Simulation summary

crystal	system	functional	remark	permeation activation energy EP (maximum along the most favorable pathway through the glass, measured from the free gas) [eV]	Ea for diffusion (highest transition state on the easiest route through the glass vs. the most stable site) [eV]
phosphosilicate glass (PSG) with P:Si = 1:8 (Si32P4O74 model)	one Cl2 molecule, diffusion bottleneck of a single cell, in an Si9P1O10 ring, centered 1.9 Å from the closest atom of the guest-free glass, closest contact d(Cl–O) = 2.76 Å	rev-vdW-DF2 on r2SCAN+rVV10 geometries	not checked against measurements; the glass is a bond-switching model	1.65	1.56
amorphous Si4O5N2	one N2 molecule, at one cell's bottleneck, in a ring of 6 Si, 3 N and 3 O atoms, centred 1.89 Å from the nearest atom of the undisturbed glass, closest contact N to O 2.50 Å	rev-vdW-DF2 on r2SCAN+rVV10 geometries	not checked against measurements; a learned potential made the glass	1.53	1.80